Computed values

Within r2SCAN with HSE06 band edges, a lead dopant on a zinc site (Pb_{Zn}) in Zn7MgSe8 [F-43m] (an ordered alloy, on the 4b site with 4 Se neighbours at a mean 2.47 Å) (remark: spin-orbit coupling matters here, and is left out; the host's gap may be too narrow) is found to have a trap level E_t − E_v (+2/+1) of 0.35 eV, a trap depth E_c − E_t (+2/+1) of 2.14 eV, a trap level E_t − E_v (+1/0) of 0.98 eV and a trap depth E_c − E_t (+1/0) of 1.51 eV.
Within hybrid DFT (HSE06), interstitial cobalt (Co_{i}) in tetragonal perovskite lead titanate (remark: a lower state may be missing; less sure for a partly filled d or f shell; a charge may not be stable; the host's gap is unsure; this method missed its lab check) is found to have a trap level E_t − E_v (+1/0) of 2.95 eV, a trap depth E_c − E_t (+1/0) of 0.17 eV, a trap level E_t − E_v (0/−1) of 3.10 eV and a trap depth E_c − E_t (0/−1) of 0.02 eV.
Within DD-RSH-CAM, a hafnium dopant on an antimony site (Hf_{Sb}) in antimonselite (antimony selenide) (on the 4c site with 5 Se neighbours at a mean 2.84 Å) (remark: spin-orbit coupling matters here, and is left out; less sure for a partly filled d or f shell; this method missed its lab check) is found to have a trap level E_t − E_v (+1/−1) of 1.21 eV and a trap depth E_c − E_t (+1/−1) of 0.16 eV.
Within DFT (r2SCAN), the vacancy–strontium complex (Va_{O}–Sr_{Zr}) in monoclinic zirconia [P21/c] (in its lowest form at each charge) (remark: not checked against measurements) is found to have a trap level E_t − E_v (−1/−2) of 4.10 eV, a shift per unit pressure of the (-1/-2) defect level measured from the valence band edge, E_T − E_V of 11 meV/GPa and a pressure coefficient of the depth of the (-1/-2) charge transition level below the conduction band edge of -11 meV/GPa.